Simulation summary

- PbAl$_{2}$C$_{2}$ (space group P-3m1): SevenNet-l3i5 (machine-learned potential) modulus of rigidity (Hill average) 40.26 GPa, Young's modulus E in the Hill approximation 107.3 GPa, elastic stiffness coefficient c$_{11}$ 230.9 GPa, elastic stiffness coefficient c$_{12}$ 74.83 GPa, elastic stiffness coefficient c$_{13}$ 58.60 GPa, elastic stiffness coefficient c$_{33}$ 143.4 GPa
- Pb$_{4}$TeSe$_{3}$ (space group Pm-3m): LDA modulus of rigidity (Hill average) 30.57 GPa, Young's modulus E in the Hill approximation 77.45 GPa, mixing energy relative to PbSe and PbTe in the Fm-3m structure 26.26 meV per atom, ν$_{VRH}$ 0.267, longitudinal sound velocity v$_{l}$ (polycrystalline) 3.380 km/s, transverse sound velocity v$_{t}$ of the polycrystalline aggregate 1.907 km/s
- InGa$_{2}$PBi$_{2}$ (space group I-4m2): PET-OMat-S (machine-learned potential) modulus of rigidity (Hill average) 16.48 GPa, Young's modulus E in the Hill approximation 43.36 GPa, elastic stiffness coefficient c$_{11}$ 60.18 GPa, elastic stiffness coefficient c$_{12}$ 24.54 GPa, elastic stiffness coefficient c$_{13}$ 32.74 GPa, elastic stiffness coefficient c$_{33}$ 52.11 GPa
- antifluorite Li$_{2}$Te (space group Fm-3m): PBEsol modulus of rigidity (Hill average) 18.83 GPa, Young's modulus E in the Hill approximation 45.90 GPa, elastic stiffness coefficient c$_{11}$ 48.15 GPa, elastic stiffness coefficient c$_{12}$ 16.77 GPa, elastic stiffness coefficient c$_{44}$ 21.26 GPa
- Nb$_{2}$SiAs (space group P6$_{3}$/mmc): PET-OMAD-S (machine-learned potential) modulus of rigidity (Hill average) 72.24 GPa, Young's modulus E in the Hill approximation 186.6 GPa, elastic stiffness coefficient c$_{11}$ 206.8 GPa, elastic stiffness coefficient c$_{12}$ 103.3 GPa, elastic stiffness coefficient c$_{13}$ 128.4 GPa, elastic stiffness coefficient c$_{33}$ 214.0 GPa
- ZnCS$_{3}$ (space group R-3c): MACE-MPA-0+D3(BJ) (machine-learned potential) modulus of rigidity (Hill average) 22.92 GPa, Young's modulus E in the Hill approximation 61.89 GPa, elastic stiffness coefficient c$_{11}$ 117.8 GPa, elastic stiffness coefficient c$_{12}$ 67.52 GPa, elastic stiffness coefficient c$_{13}$ 48.08 GPa, elastic stiffness coefficient c$_{33}$ 79.36 GPa
- NaCl-type SrSe: PBE modulus of rigidity (Hill average) 27.15 GPa, Young's modulus E in the Hill approximation 66.79 GPa, elastic stiffness coefficient c$_{11}$ 93.14 GPa, elastic stiffness coefficient c$_{12}$ 15.34 GPa, elastic stiffness coefficient c$_{44}$ 21.26 GPa, ω$_{max}$(Γ) of the simulation cell 139.6 cm-1
- CsLiF$_{2}$ (space group P4/mmm): PBEsol modulus of rigidity (Hill average) 13.94 GPa, Young's modulus E in the Hill approximation 36.44 GPa, ω$_{max}$(Γ) of the simulation cell 281.4 cm-1, ν$_{VRH}$ 0.307, longitudinal sound velocity v$_{l}$ (polycrystalline) 3.765 km/s, transverse sound velocity v$_{t}$ of the polycrystalline aggregate 1.987 km/s
- diamond (C), 6 GPa: PBE modulus of rigidity (Hill average) 532.7 GPa, Young's modulus E in the Hill approximation 1150 GPa, elastic stiffness coefficient c$_{11}$ 1082 GPa, elastic stiffness coefficient c$_{12}$ 141.4 GPa, elastic stiffness coefficient c$_{44}$ 578.8 GPa [expt.: C (diamond, Fd-3m) at ambient pressure: shear modulus = 534.3 GPa (Brillouin scattering), Young's modulus = 1200 GPa (298 K), C11 = 1076 GPa (single crystal, 298 K, adiabatic), C12 = 125 GPa (300 K), C44 = 577.4 GPa (single crystal, Brillouin scattering)]
- InBAs$_{2}$ (space group P-4m2): PET-OMAD-S (machine-learned potential) modulus of rigidity (Hill average) 36.50 GPa, Young's modulus E in the Hill approximation 94.53 GPa, elastic stiffness coefficient c$_{11}$ 114.4 GPa, elastic stiffness coefficient c$_{12}$ 38.41 GPa, elastic stiffness coefficient c$_{13}$ 64.78 GPa, elastic stiffness coefficient c$_{33}$ 144.4 GPa
- NaTaN2 (space group R-3m): PBEsol modulus of rigidity (Hill average) 102.0 GPa, Young's modulus E in the Hill approximation 247.5 GPa, elastic stiffness coefficient c$_{11}$ 432.2 GPa, elastic stiffness coefficient c$_{12}$ 83.41 GPa, elastic stiffness coefficient c$_{13}$ 38.80 GPa
- Sc$_{3}$GaN$_{4}$ (space group I4/mmm): PBEsol modulus of rigidity (Hill average) 145.4 GPa, Young's modulus E in the Hill approximation 354.6 GPa, elastic stiffness coefficient c$_{11}$ 381.2 GPa, elastic stiffness coefficient c$_{12}$ 114.0 GPa, elastic stiffness coefficient c$_{13}$ 132.6 GPa
- Ge3Si (space group P-4m2): PBEsol modulus of rigidity (Hill average) 53.22 GPa, Young's modulus E in the Hill approximation 129.0 GPa, elastic stiffness coefficient c$_{11}$ 153.5 GPa, elastic stiffness coefficient c$_{12}$ 22.61 GPa, elastic stiffness coefficient c$_{13}$ 48.39 GPa
- K$_{4}$Mg$_{4}$Sb$_{3}$P (space group I4mm): PBEsol modulus of rigidity (Hill average) 15.81 GPa, Young's modulus E in the Hill approximation 38.99 GPa, ω$_{max}$(Γ) of the simulation cell 295.5 cm-1, mixing energy relative to KMgSb and KMgP in the P4/nmm structure 14.11 meV per atom, ν$_{VRH}$ 0.233, longitudinal sound velocity v$_{l}$ (polycrystalline) 3.878 km/s
- InGaN$_{2}$ (space group R3m), uniaxially strained by +0.5% along [0001]: PBEsol modulus of rigidity (Hill average) 70.28 GPa, Young's modulus E in the Hill approximation 182.9 GPa, elastic stiffness coefficient c$_{11}$ 261.7 GPa, elastic stiffness coefficient c$_{12}$ 99.87 GPa, elastic stiffness coefficient c$_{13}$ 85.76 GPa
- TiRuAgGa (space group I-4m2): PET-MAD-S 1.6 (machine-learned potential) modulus of rigidity (Hill average) 46.34 GPa, Young's modulus E in the Hill approximation 126.9 GPa, elastic stiffness coefficient c$_{11}$ 203.7 GPa, elastic stiffness coefficient c$_{12}$ 173.6 GPa, elastic stiffness coefficient c$_{13}$ 125.3 GPa, elastic stiffness coefficient c$_{33}$ 210.9 GPa